Calculated properties

* LuPtIn (P-62m): DFT (r2SCAN) bulk modulus B0 116 GPa
* Os1 Sb1 V1 (F-43m, #216): r2SCAN+rVV10 bulk modulus B0 197 GPa
* Ag2 F8 Zr1 (C2/m, #12): DFT (r2SCAN) bulk modulus B0 21 GPa
* Cd1 Hg2 Te3 (Cmc21, #36): r2SCAN+rVV10 bulk modulus B0 43 GPa